CdAl4P4Se (space group R3m); DFT (r2SCAN); vib. free energy (50 K): 49 meV atom⁻¹; vib. free energy (100 K): 47 meV atom⁻¹; vib. free energy (200 K): 34 meV atom⁻¹; vib. free energy (298 K): 12 meV atom⁻¹; vib. free energy (600 K): -93 meV atom⁻¹; vib. free energy (1000 K): -291 meV atom⁻¹
Hf (space group P63/mmc, hexagonal); DFT (r2SCAN); vib. free energy (50 K): 16 meV atom⁻¹; vib. free energy (100 K): 9 meV atom⁻¹; vib. free energy (200 K): -21 meV atom⁻¹; vib. free energy (298 K): -63 meV atom⁻¹; vib. free energy (600 K): -236 meV atom⁻¹; vib. free energy (1000 K): -526 meV atom⁻¹
inverse spinel Ga2CuO4 (space group Imma, orthorhombic); DFT (r2SCAN); vib. free energy (50 K): 68 meV atom⁻¹; vib. free energy (100 K): 67 meV atom⁻¹; vib. free energy (200 K): 60 meV atom⁻¹; vib. free energy (298 K): 45 meV atom⁻¹; vib. free energy (600 K): -35 meV atom⁻¹; vib. free energy (1000 K): -197 meV atom⁻¹
K2SiO2N2H4 (space group P21/c, monoclinic); DFT (r2SCAN); vib. free energy (50 K): 160 meV atom⁻¹; vib. free energy (100 K): 159 meV atom⁻¹; vib. free energy (200 K): 150 meV atom⁻¹; vib. free energy (298 K): 135 meV atom⁻¹; vib. free energy (600 K): 63 meV atom⁻¹; vib. free energy (1000 K): -77 meV atom⁻¹